TiSnO4 (#119) | PBE | computed electronic band gap 2.50 eV
LiFeP (#129), (100) slab, film thickness 5.5 Å | PBEsol (remark: doubtful) | work function Φ 4.34 eV
NbSeTe (#164), atomically thin sheet, 1-layer | PBE+D3(BJ) (remark: doubtful) | work function Φ 5.24 eV
LaScO3 (#11) | PBEsol (remark: doubtful: it includes the strain energy of another functional's geometry) | ΔEf -3.53 eV atom⁻¹
CoSe (P4/nmm) | LDA (remark: doubtful: the average over energy may be far from the value at the Fermi level itself, and can even change the other way) | DOS near EF (about ±0.2 eV) 1.127 states/eV per atom
CoFe (Cmmm), (010) surface, 10.0 Å film | MACE-MPA-0 (machine-learned potential) | surface energy per unit area 2.35 J/m²
Pt3CuAl4 (#146) | PW91 (remark: doubtful: the average over energy may be far from the value at the Fermi level itself, and can even change the other way) | DOS near EF (about ±0.4 eV) 0.217 states/eV per atom
CoNiTiSnO6 (#146) | MACE-MPA-0 (machine-learned potential) | Voigt–Reuss–Hill shear modulus 72.48 GPa | E_VRH 191.0 GPa | c11 281.0 GPa | c12 140.0 GPa | c13 114.6 GPa | c33 273.3 GPa